Calculated properties

At the optB88-vdW level, Al$_{2}$GeSiO$_{7}$ in Cm (remark: doubtful) shows a hole mass (harmonic mean over directions) of 1.918 m_e.